| formula | symmetry | system | theory | remark | result | experiment |
|---|---|---|---|---|---|---|
| Ti₃Zn | #223 | - | GGA-PBEsol | without LO-TO splitting | highest optical phonon frequency at Γ 324 cm-1 | - |
| stannite Cu2HgSnSe4 | I-42m | +0.5% uniaxial strain along [110] | HSE | - | calculated bandgap energy 0.31 eV | unstrained Cu2HgSnSe4 (tetragonal, I-42m): band gap = 0.17 eV |
| VRh | #65 | +1.6% uniaxial deformation along [001] | LDA | - | mean density of states in a window of roughly ±0.2 eV centred on EF 0.817 states/eV per atom; average electron speed at the Fermi level 2.707 10⁵ m/s; strain energy per atom 3.286 meV per atom; stress along the uniaxial loading direction (positive for tension) 5.316 GPa | - |
| Nb₂Pt | #140 | ε_biax = +1.6% in the (001) plane, all other strains zero | r²SCAN | without LO-TO splitting | highest optical phonon frequency at Γ 258 cm-1 | - |